Simulation summary

## dried amorphous SiO₂ surface exposing strained Si sites (free OH density 1.4 nm⁻²), (tert-butyl)phosphine adsorbed, 1.45 nm² surface unit cell, gas-phase pressure of 10 Pa
transition-state theory on HSE06-D3(BJ)//r²SCAN+rVV10 results
remark: not checked against measurements; one patch of a glass that a learned potential made; the slab has a lower form
log10(equilibrium coverage) of the molecularly adsorbed species at 250 °C, as a fraction of sites and with reactions neglected: -1.2